Calculated properties

Calculations on Zr₂GaC in No. 166 with GGA-PBEsol yield a density of states within about 0.4 eV of the Fermi energy of 0.389 states/eV per atom.

With HSE03, we obtain for the (100) surface plane of ScIn₃AlN₅ in No. 44 (3.4-Å-thick slab) an ionisation energy of 5.0 eV.

With HISS+SOC, we obtain for MgCdSTe in No. 160 a calculated minimum vertical band gap of 1.213 eV.

With LDA, we obtain for the (001) surface plane of CdSnGe₂O₆ in No. 15 (10.5-Å-thick slab) a calculated band-gap energy of 1.5 eV.